First-principles data

an optimally tuned hybrid (PBE-based) gives Ca3SiH2 [Pnma] a calculated lowest direct band gap minus fundamental band gap from the optimally tuned hybrid of 0.00 eV, a tuned short-range Fock exchange fraction α of 16.1 % and a spread Ω of the Wannier function used in the optimal tuning of 5.64 Å².
an optimally tuned hybrid (PBE-based, with a spin-orbit correction) gives Rb2LiAs7 [R3] a calculated lowest direct band gap minus fundamental band gap from the optimally tuned hybrid of 0.09 eV.
an optimally tuned hybrid (PBE-based, with a spin-orbit correction) predicts that Hf2SnO6 [Pca21] has a calculated lowest direct band gap minus fundamental band gap from the optimally tuned hybrid of 0.02 eV.
an optimally tuned hybrid (PBE-based, with a spin-orbit correction) gives strontium tetrafluoroberyllate [I41/a] a calculated lowest direct band gap minus fundamental band gap from the optimally tuned hybrid of 0.04 eV.
an optimally tuned hybrid (PBE-based, with a spin-orbit correction) gives cadmium metatantalate [P-31m] a calculated lowest direct band gap minus fundamental band gap from the optimally tuned hybrid of 0.00 eV.
an optimally tuned hybrid (PBE-based, with a spin-orbit correction) gives ordered Na1.5Li0.5GeO3 [C2/m] a calculated lowest direct band gap minus fundamental band gap from the optimally tuned hybrid of 0.20 eV.
an optimally tuned hybrid (PBE-based, with a spin-orbit correction) gives lithium orthoplumbate [P-43m] a calculated lowest direct band gap minus fundamental band gap from the optimally tuned hybrid of 0.00 eV.
an optimally tuned hybrid (PBE-based, with a spin-orbit correction) gives NaTlSe2 [I4/mcm] a calculated lowest direct band gap minus fundamental band gap from the optimally tuned hybrid of 0.19 eV.
an optimally tuned hybrid (PBE-based, with a spin-orbit correction) gives LaTiTaO6 [C2] a calculated lowest direct band gap minus fundamental band gap from the optimally tuned hybrid of 0.14 eV.
an optimally tuned hybrid (PBE-based, with a spin-orbit correction) predicts that PbFCl-type barium fluoride iodide has a calculated lowest direct band gap minus fundamental band gap from the optimally tuned hybrid of 0.00 eV.
an optimally tuned hybrid (PBE-based, with a spin-orbit correction) predicts that NaBiO2 [C2/c] has a calculated lowest direct band gap minus fundamental band gap from the optimally tuned hybrid of 0.00 eV.
an optimally tuned hybrid (PBE-based, with a spin-orbit correction) gives Li2SrTiO4 [I-42m] a calculated lowest direct band gap minus fundamental band gap from the optimally tuned hybrid of 0.04 eV.
an optimally tuned hybrid (PBE-based, with a spin-orbit correction) predicts that CsLaHgS3 [Cmcm] has a calculated lowest direct band gap minus fundamental band gap from the optimally tuned hybrid of 0.00 eV.
an optimally tuned hybrid (PBE-based, with a spin-orbit correction) predicts that KAuS2 [P4/mbm] has a calculated lowest direct band gap minus fundamental band gap from the optimally tuned hybrid of 0.38 eV.
an optimally tuned hybrid (PBE-based) predicts that BeP2O4F4 [Cc] has a calculated lowest direct band gap minus fundamental band gap from the optimally tuned hybrid of 0.05 eV, a tuned short-range Fock exchange fraction α of 40.8 % and a spread Ω of the Wannier function used in the optimal tuning of 1.92 Å².
an optimally tuned hybrid (PBE-based) predicts that Na2S4O6·2H2O [C2] has a calculated lowest direct band gap minus fundamental band gap from the optimally tuned hybrid of 0.00 eV, a tuned short-range Fock exchange fraction α of 33.5 % and a spread Ω of the Wannier function used in the optimal tuning of 2.07 Å².
an optimally tuned hybrid (PBE-based, with a spin-orbit correction) gives Sc2O2Se [P63/mmc] a calculated lowest direct band gap minus fundamental band gap from the optimally tuned hybrid of 0.58 eV.
an optimally tuned hybrid (PBE-based) predicts that Li2TiN2 [P-3m1] has a calculated lowest direct band gap minus fundamental band gap from the optimally tuned hybrid of 0.66 eV, a tuned short-range Fock exchange fraction α of 14.4 % and a spread Ω of the Wannier function used in the optimal tuning of 1.77 Å².
an optimally tuned hybrid (PBE-based, with a spin-orbit correction) gives rubidium tellurite [C2/m] a calculated lowest direct band gap minus fundamental band gap from the optimally tuned hybrid of 0.16 eV.
an optimally tuned hybrid (PBE-based, with a spin-orbit correction) gives Tl2HgSnS4 [I-42m] a calculated lowest direct band gap minus fundamental band gap from the optimally tuned hybrid of 0.00 eV.
an optimally tuned hybrid (PBE-based, with a spin-orbit correction) gives Ra2TeF2 [I4/mmm] a calculated lowest direct band gap minus fundamental band gap from the optimally tuned hybrid of 0.00 eV.
an optimally tuned hybrid (PBE-based, with a spin-orbit correction) predicts that vacancy-ordered double perovskite rubidium hexabromopalladate(IV) has a calculated lowest direct band gap minus fundamental band gap from the optimally tuned hybrid of 0.11 eV.
an optimally tuned hybrid (PBE-based, with a spin-orbit correction) gives SrLaNI2 [C2/m] a calculated lowest direct band gap minus fundamental band gap from the optimally tuned hybrid of 0.09 eV.
an optimally tuned hybrid (PBE-based, with a spin-orbit correction) predicts that monoclinic sodium metathioantimonite [C2/c] has a calculated lowest direct band gap minus fundamental band gap from the optimally tuned hybrid of 0.00 eV.
an optimally tuned hybrid (PBE-based) predicts that aluminium oxide hydroxide [Fdd2] has a calculated lowest direct band gap minus fundamental band gap from the optimally tuned hybrid of 0.00 eV, a tuned short-range Fock exchange fraction α of 34.7 % and a spread Ω of the Wannier function used in the optimal tuning of 0.88 Å².
an optimally tuned hybrid (PBE-based, with a spin-orbit correction) predicts that ilmenite silver metaantimonate [R-3] has a calculated lowest direct band gap minus fundamental band gap from the optimally tuned hybrid of 0.02 eV.
an optimally tuned hybrid (PBE-based, with a spin-orbit correction) gives Cs2PbHgF6 [R-3] a calculated lowest direct band gap minus fundamental band gap from the optimally tuned hybrid of 0.86 eV.
an optimally tuned hybrid (PBE-based, with a spin-orbit correction) gives Cs2MgBrCl3 [Pnma] a calculated lowest direct band gap minus fundamental band gap from the optimally tuned hybrid of 0.00 eV.
an optimally tuned hybrid (PBE-based, with a spin-orbit correction) predicts that YAlTeO6 [P312] has a calculated lowest direct band gap minus fundamental band gap from the optimally tuned hybrid of 0.30 eV.
an optimally tuned hybrid (PBE-based, with a spin-orbit correction) gives sodium tetraselenophosphate [P-421c] a calculated lowest direct band gap minus fundamental band gap from the optimally tuned hybrid of 0.00 eV.
an optimally tuned hybrid (PBE-based, with a spin-orbit correction) gives tetragonal bismuth(III) oxybromide a calculated lowest direct band gap minus fundamental band gap from the optimally tuned hybrid of 0.24 eV.
an optimally tuned hybrid (PBE-based, with a spin-orbit correction) gives arsenic dioxide [Pnma] a calculated lowest direct band gap minus fundamental band gap from the optimally tuned hybrid of 0.22 eV.